formula, system, method, remark, Rice-Wang change in the work of separation per solute atom (negative if embrittling) (solute left where the cleavage finds it) [eV], change in the work of separation per area (solute left where the cleavage finds it) [J/m²]
vanadium at the (10-12)[1-210] symmetric tilt grain boundary in hcp ruthenium, one solute atom per 0.69 nm², r2SCAN meta-GGA, only its sign was checked against measurements, 0.33, 0.08